Simulation summary

[r2SCAN] Ca₂InZn (space group P4/mmm): ρλ along the worst axis = 26.0 ×10⁻¹⁶ Ω m²
[r2SCAN] Mn₂NZn (space group R3m): ρλ along the worst axis = 47.4 ×10⁻¹⁶ Ω m²
[r2SCAN] Ca₂MnRh₂ (space group C2/c): ρλ along the worst axis = 66.2 ×10⁻¹⁶ Ω m²
[r2SCAN] Pt₂SnTi (space group Cmcm): ρλ along the worst axis = 24.9 ×10⁻¹⁶ Ω m²
[r2SCAN] AuCa₅In₄ (space group P4/mmm): ρλ along the worst axis = 18.2 ×10⁻¹⁶ Ω m²
[r2SCAN] Pd₉V₂Zr (space group R3̄m): ρλ along the worst axis = 41.6 ×10⁻¹⁶ Ω m²
[r2SCAN] AgLaPd (space group Pnma): ρλ along the worst axis = 29.0 ×10⁻¹⁶ Ω m²
[r2SCAN] AlMn (space group P4/nmm): ρλ along the worst axis = 26.9 ×10⁻¹⁶ Ω m²
[r2SCAN] Co₂Fe₂Ni₃ (space group C2/m): ρλ along the worst axis = 9.95 ×10⁻¹⁶ Ω m², spin polarization P of the electric current = 81 %
[r2SCAN] Sc4GaS2 (space group Cmcm): ρλ along the worst axis = 43.7 ×10⁻¹⁶ Ω m²
[r2SCAN] Pd₂Pt₉Zn (space group P4/mmm): ρλ along the worst axis = 9.77 ×10⁻¹⁶ Ω m²
[r2SCAN] AuGa8 (space group I4/mmm): ρλ along the worst axis = 7.70 ×10⁻¹⁶ Ω m²